We ran DD-r2SCANH on monoclinic calcium pyroniobate [C2/m] and found that its computed band gap is 7.25 eV. In experiments on Ca2Nb2O7 (phase not stated), the band gap is 4.3 eV (powder).
We ran HSE on Au3AgZn4 [R-3m] (+3.38% shear strain between [0001] and [11-20]) and found that its computed band gap is 0.00 eV.
When orthorhombic CsRbLi2Zn2O4 [C222] is calculated with r²SCAN, the computed band gap is 2.99 eV.
We ran GGA-PBEsol on TeSeO6 [R-3] (+1.2% uniaxial strain along [0001]) and found that its computed band gap is 0.98 eV.
When monoclinic InSb3STe2Se3 [Cm] is calculated with HSE06+D3(BJ), the computed band gap is 0.66 eV.
We ran GGA-PBEsol on tetragonal ZrLiAg [P4/nmm] and found that its computed band gap is 0.00 eV.
When orthorhombic Al6PAs5 [C222] (-1.5% biaxial strain in the (001) plane) is calculated with PBEsol+D3, the computed band gap is 1.13 eV.
When orthorhombic CaTi2O4 [Cmcm] is calculated with HISS (remark: doubtful), the computed band gap is 1.26 eV.
We ran TM on cubic Ta3Ni [Pm-3n] and found that its computed band gap is 0.00 eV.
When tetragonal Al2BP2As [I-4m2] (+2% uniaxial strain along [100], other dimensions held) is calculated with GGA-PBEsol, the computed band gap is 0.48 eV.
We ran MN12-SX on orthorhombic ordered HgSe0.5Te0.5 [Pmn2_1] and found that its computed band gap is 0.00 eV.
When tetragonal Ni2InAuSn2 [P-4m2] is calculated with r²SCAN, the computed band gap is 0.00 eV.
We ran HSE on Nb2VN3 [Amm2] and found that its computed band gap is 0.00 eV.
When tetragonal LaSc5Al4 [P4/mmm] is calculated with HSE, the computed band gap is 0.00 eV.
When RbNaZn2P2 [P-3m1] is calculated with HSE, the computed band gap is 1.66 eV.
We ran MS2 on trigonal Ti3Pt3Pb2Si [P3m1] and found that its computed band gap is 0.72 eV.